InGaZnO4 quenched into the amorphous state at 270 K ps⁻¹, O atom (bonded to 1 In, 1 Ga and 1 Zn at 1.86 to 2.22 Å), defect-free, quenched sample 7 by r2SCAN meta-GGA (remark: such values missed their lab check; a learned potential made the glass) → ¹⁷O C_Q 3.94 MHz, asymmetry parameter η of the electric field gradient tensor 0.39